We ran PBEsol on cobalt aluminide [Pm-3m] (under a constant hydrostatic pressure of 8 GPa, in shear on (110) along [001], other stresses relaxed, stress and strain counted from the hydrostatic state) and found that its shear stress based on instantaneous area at a shear strain γ of 21% is 24.9 GPa, its shear stress based on instantaneous area at a shear strain γ of 24.5% is 25.9 GPa, its shear stress based on instantaneous area at a shear strain γ of 28% is 26.2 GPa, its shear stress based on instantaneous area at a shear strain γ of 31.5% is 25.7 GPa and its shear stress based on instantaneous area at a shear strain γ of 35% is 24.6 GPa.